Simulation summary

[DFT-r2SCAN] Rb2Be(SO4)2·2H2O in P21/c: shear modulus G = 13.1 GPa, E = 34.0 GPa, Poisson's ratio = 0.30, mass density = 2.72 g/cm^3, bulk modulus −V(∂P/∂V) = 27.9 GPa, universal elastic anisotropy index = 0.65; vs experiment: density = 2.722 g/cm³ (calculated from X-ray cell)
[r2SCAN+rVV10] C22H34O4 in P-1, triclinic: electron DOS effective mass = 5.9 mₑ, 300 K effective density of conduction-band states NC = 3.6e+20 per cm³, energy separation between the two lowest conduction bands = 0.04 eV, hole effective mass mh* = 6.5 mₑ, hole DOS mass mdh = 7.4 mₑ, valence band effective density of states Nv at 300 K = 5.1e+20 per cm³
[DFT-r2SCAN] Hf3CoTe in P21/m, monoclinic: ΔHf = -0.40 eV per atom
[DFT-r2SCAN] MoPt2 in Cmcm: NN Pt–Pt separation = 2.71 Å, first-neighbor distance r(Mo–Pt) = 2.74 Å
[DFT-r2SCAN] Sr3Au4Ga4 in Immm: ε2 at 0.5 eV excluding the intraband (Drude) term = 89, ε2 at 0.75 eV excluding the intraband (Drude) term = 54, ε2 at 1 eV excluding the intraband (Drude) term = 36, ε2 at 1.25 eV excluding the intraband (Drude) term = 27, ε2 at 1.5 eV excluding the intraband (Drude) term = 20, ε2 at 2 eV excluding the intraband (Drude) term = 13
[r2SCAN+U+rVV10] HgMoCl6 in P-1, triclinic: magnitude of ms(Mo) with SOC = 1.42 Bohr magnetons
[r2SCAN+U shifted to the HSE06 gap] TbNiNpO6 in P-31c, trigonal (remark: 4f levels left out): calculated offset of the absorption onset above the band gap = 0.04 eV, photon energy at which the direct absorption coefficient reaches 10 μm⁻¹ = 3.42 eV, direct contribution to the absorption coefficient at 589 nm = 0.00 per μm, ideal solar cell efficiency for a 0.5 μm thick absorber with direct absorption only = 6.5 %
[DFT-r2SCAN] Ti8C2N in C2/m, monoclinic: first-neighbor distance r(Ti–C) = 2.03 Å, first-neighbor distance r(Ti–N) = 2.04 Å
[r2SCAN+U] Mn2OF3 in Amm2, orthorhombic: first-neighbor distance r(Mn–O) = 1.89 Å, first-neighbor distance r(Mn–F) = 2.04 Å
[DFT-r2SCAN] WPt9In2 in P4/mmm: shear modulus G = 82.8 GPa, E = 222 GPa, Poisson's ratio = 0.34, mass density = 18.9 g/cm^3, bulk modulus −V(∂P/∂V) = 235 GPa, universal elastic anisotropy index = 0.27
[DFT-r2SCAN] Ba2Mg5Ag4 in Fmmm (remark: metallic, and in good metals electrons carry most of the heat): Pugh's ductility index (B/G) = 3.27, vl = 3.28 km s⁻¹, speed of sound (transverse waves) = 1.53 km s⁻¹, average sound speed v_avg = 1.72 km s⁻¹, Debye temp. = 171 K, κL,min = 0.39 W m-1 K-1
[DFT-r2SCAN] Sc2Cu2Zn in P4/mbm, tetragonal: elastic stiffness constant C11 = 133 GPa, elastic stiffness constant C12 = 72.4 GPa, elastic stiffness constant C13 = 75.8 GPa, elastic stiffness constant C33 = 124 GPa, elastic stiffness constant C44 = 36.6 GPa, elastic stiffness constant C66 = 39.7 GPa
[DFT-r2SCAN] Ti2CoGe2 in C2/m, monoclinic: elastic stiffness constant C46 = -1.0 GPa
[DFT-r2SCAN] CaPdZn2Si in Imm2, orthorhombic: intraband plasma frequency = 5.66 eV, root-mean-square Fermi velocity = 6.92 ×10⁵ m/s, product of resistivity and mean free path = 11.4 ×10⁻¹⁶ Ω m², minimum plasma energy ħω_p = 5.09 eV, largest principal plasma frequency = 5.99 eV, ρλ along the most favorable axis = 10.3 ×10⁻¹⁶ Ω m²
[DFT-r2SCAN] ScTiCu in P4/nmm, tetragonal: logarithmic volume derivative of the magnetic moment = -1.55, bulk modulus −V(∂P/∂V) = 96.6 GPa
[r2SCAN+rVV10 shifted to the HSE06 gap] FrRbVSe3 in C2/m, monoclinic: calculated offset of the absorption onset above the band gap = 0.15 eV, photon energy at which the direct absorption coefficient reaches 10 μm⁻¹ = 3.31 eV, direct contribution to the absorption coefficient at 589 nm = 0.00 per μm, ideal solar cell efficiency for a 0.5 μm thick absorber with direct absorption only = 10.5 %
[DFT-r2SCAN] CdVO3Cl in Pnma, orthorhombic: shear modulus G = 23.8 GPa, E = 61.2 GPa, Poisson's ratio = 0.29, mass density = 4.14 g/cm^3, bulk modulus −V(∂P/∂V) = 40.0 GPa, universal elastic anisotropy index = 1.7
[DFT-r2SCAN] Y4PSe3 in Cmmm: R at λ = 450 nm = 14 %, R at λ = 550 nm = 20 %, R at λ = 633 nm = 50 %, R at λ = 650 nm = 54 %
[DFT-r2SCAN] Ir2CrGa in I4/mmm, tetragonal: largest spin magnetic moment in an atom-centered sphere = 2.45 Bohr magnetons
[DFT-r2SCAN] Na6BaHg2 in P4/mmm, tetragonal: density of states at the Fermi level with spin-orbit coupling = 0.59 per eV per atom
[r2SCAN+rVV10] K3Pb2Cl8 in P-1: atomic volume = 36.4 Å3/atom
[DFT-r2SCAN] TbMn2Ge2 in I4/mmm: number of 5d electrons per terbium atom in filled states = 2.2, band center ε_5d − EF of occupied Tb states = -2.80 eV, number of 3d electrons per manganese atom in filled states = 5.6, band center ε_3d − EF of occupied Mn states = -3.11 eV, number of 4s electrons per germanium atom in filled states = 1.4, band center ε_4s − EF of occupied Ge states = -9.37 eV
[DFT-r2SCAN] Tl4UO2(CO3)3 in C2/c: average QTAIM charge of Tl = 0.84 e, average QTAIM charge of U = 3.01 e, average QTAIM charge of C = 2.33 e, average QTAIM charge of O = -1.22 e
[r2SCAN+rVV10] cubic antiperovskite Sr3SbN: shear modulus G = 42.9 GPa, E = 101 GPa, Poisson's ratio = 0.18, mass density = 4.81 g/cm^3, bulk modulus −V(∂P/∂V) = 51.9 GPa, universal elastic anisotropy index = 0.02
[r2SCAN+rVV10] B2S2O9 in C2, monoclinic: principal EFG component Vzz at the B site = -1.16 ×10²¹ V/m², B-site field-gradient asymmetry parameter = 0.05, B quadrupolar coupling constant CQ (absolute value) = 1.14 MHz, highest ν_NQR(B) = 0.571 MHz, principal EFG component Vzz at the S site = -5.68 ×10²¹ V/m², S-site field-gradient asymmetry parameter = 0.21
[DFT-r2SCAN] Sr2ZrNbO6 in Fm-3m, cubic (remark: metallic, and in good metals electrons carry most of the heat): Pugh's ductility index (B/G) = 2.01, vl = 7.31 km s⁻¹, speed of sound (transverse waves) = 4.00 km s⁻¹, average sound speed v_avg = 4.46 km s⁻¹, Debye temp. = 555 K, κL,min = 1.5 W m-1 K-1
[DFT-r2SCAN] Ca2Zn4Ga3Al in P-4m2, tetragonal: atomic volume = 18.8 Å3/atom
[r2SCAN+U] KCu(HSeO3)2Cl in P2/c, monoclinic: principal EFG component Vzz at the K site = -1.31 ×10²¹ V/m², K-site field-gradient asymmetry parameter = 0.99, K quadrupolar coupling constant CQ (absolute value) = 1.92 MHz, highest ν_NQR(K) = 1.10 MHz, principal EFG component Vzz at the Cu site = -17.8 ×10²¹ V/m², Cu-site field-gradient asymmetry parameter = 0.60
[DFT-r2SCAN] LaNiCuGe2 in P4/nmm, tetragonal: width of the hyperbolic frequency range = 0.00 eV, average interband ε₂ between 800 and 2500 nm = 25
[r2SCAN shifted to the HSE06 gap] Sr3PoO6 in P21/c, monoclinic: 589 nm index of refraction with vibration direction nearly normal to (001) = 1.94, n (E ∥ b, λ = 589 nm) = 1.96, RI at 589 nm (vibration direction 9° from a) = 1.96
[DFT-r2SCAN] YMg2Au8 in C2/m, monoclinic: Y 4d partial density of states at the Fermi level per eV per Y atom = 0.47, Au 5d partial density of states at the Fermi level per eV per Au atom = 0.054
[DFT-r2SCAN] K6Be8O11 in P-1, triclinic: mean K Bader volume = 19.0 Å^3, mean Be Bader volume = 1.5 Å^3, mean O Bader volume = 17.0 Å^3